Sn2Bi2Te4S [Cm, no. 8]
functional: SevenNet-l3i5 (machine-learned potential)
Γ-point frequency of the computational cell's topmost phonon branch: 172.3 cm^-1

VNi5 [P-62m, no. 189]
functional: PBEsol+SOC
mean density of states in a window of roughly ±0.2 eV centred on EF: 1.072 states/eV per atom